Computed values

- thorium zirconium chloride (ThZrCl8) in #119: r²SCAN+rVV10 density 4.06 g/cm³, energy above competing phases 59 meV/atom, cohesive energy 4.61 eV/atom
- intermetallic BaGaSn in #156: r2SCAN density 5.64 g/cm³, energy above competing phases 9 meV/atom, cohesive energy 3.38 eV/atom, states at Fermi level 0.43 per eV per atom
- LiLaSbAs in #129: PBE density 5.89 g/cm³, cohesive energy 3.88 eV/atom, states at Fermi level 0.11 per eV per atom
- sodium magnesium indium telluride (NaMg2InTe4) in #7: r²SCAN+rVV10 density 4.08 g/cm³, cohesive energy 3.03 eV/atom
- thallium manganese tungsten chloride (TlMnWCl6) in #174: r²SCAN+U density 4.24 g/cm³, energy above competing phases 70 meV/atom
- Mg2GeTeBr4 in P-3m1: r2SCAN density 4.09 g/cm³, energy above competing phases 8 meV/atom, cohesive energy 3.16 eV/atom
- sodium cyanate in #160: PBE density 1.81 g/cm³, energy above competing phases 9 meV/atom, cohesive energy 5.29 eV/atom; vs lab value: density = 1.937 g/cm³ (F5_1 type)
- CsMnCl4 in P4/mmm: r²SCAN+U+rVV10 density 3.09 g/cm³, states at Fermi level 0.104 per eV per atom
- Sr2Cu3O5 in Cmmm: r2SCAN density 5.63 g/cm³, energy above competing phases 5 meV/atom, cohesive energy 4.65 eV/atom
- sodium lithium aluminum hydride (NaLi2AlH6) in #148: r2SCAN density 1.27 g/cm³, energy above competing phases 16 meV/atom, cohesive energy 2.49 eV/atom
- KMg2PCl2 in #164: r²SCAN+rVV10 density 2.04 g/cm³, cohesive energy 3.40 eV/atom
- cesium cadmium phosphide (CsCdP) in #129: r²SCAN+rVV10 density 5.26 g/cm³, energy above competing phases -77 meV/atom, cohesive energy 2.38 eV/atom
- Lu2OsO5 in C2/m: r2SCAN density 10.19 g/cm³, cohesive energy 6.68 eV/atom, states at Fermi level 0.06 per eV per atom
- NaGaB2O5 in #9: r2SCAN density 2.66 g/cm³, energy above competing phases 64 meV/atom, cohesive energy 5.74 eV/atom
- Cs2Ag3TlP2 in R3m: r²SCAN+rVV10 density 6.29 g/cm³, cohesive energy 2.81 eV/atom
- CsSnIBr2 in #127: r²SCAN+rVV10 density 4.46 g/cm³, energy above competing phases 6 meV/atom, cohesive energy 2.99 eV/atom
- radium actinium niobium oxide (Ra2AcNbO6) in #12: PBEsol density 8.51 g/cm³
- rubidium lutetium fluoride (RbLu2F7) in #65: r²SCAN+rVV10 density 5.86 g/cm³, energy above competing phases 33 meV/atom, cohesive energy 5.79 eV/atom
- calcium cobalt oxide (CaCo2O4) in #88: r²SCAN+U density 4.76 g/cm³, energy above competing phases 103 meV/atom
- CoMnO3(OH) in #4: r2SCAN density 5.43 g/cm³, energy above competing phases 33 meV/atom, cohesive energy 4.63 eV/atom
- SrAg2Zn2 in I4/mmm: r2SCAN density 6.68 g/cm³, states at Fermi level 0.43 per eV per atom
- K7Mn2O6I3 in #8: r2SCAN density 2.66 g/cm³, energy above competing phases 28 meV/atom, cohesive energy 3.69 eV/atom
- intermetallic Mg2Zr5Pt in #140: r2SCAN density 6.56 g/cm³, energy above competing phases 175 meV/atom, cohesive energy 4.85 eV/atom, states at Fermi level 1.11 per eV per atom
- Na2SnGeSe4 in #10: r²SCAN+rVV10 density 4.90 g/cm³, energy above competing phases 76 meV/atom, cohesive energy 3.30 eV/atom, states at Fermi level 0.35 per eV per atom